bare cubic TaN(100), distorted, surface Ta atom (bonded to 4 N, and to O and C of the adsorbate; 0.5 Å below the adsorbate-free surface's top heavy atom; one of 2 alike) beside intact adsorbed CO2, coverage 0.65 per nm² by PBEsol ΔSCF on r2SCAN+rVV10 geometries (remark: its lab check passed, but had no case like this; the thin slab distorts; the surface is metastable, as it has a lower form; the slab is probably too thin, so it may be 0.4 eV off; a bond of the surface opens) => Ta 4f7/2 chemical shift referenced to the substrate's own Ta 4f7/2 line -0.25 eV
hydroxyl-covered monoclinic ZrO2(-111) with a bridging OH density of 4.5 × 10¹⁴ cm⁻², Ta atom (bonded to 5 Cl, and to O of the surface) of intact adsorbed TaCl5, coverage 0.75 per nm² by PBEsol ΔSCF on r2SCAN+rVV10 geometries (remark: not checked against measurements; a bond of the surface opens; less sure for a transition metal in a compound) => ΔBE(Ta 4f7/2) vs. gas-phase TaCl5 (reference Ta bonded to 5 Cl) -2.60 eV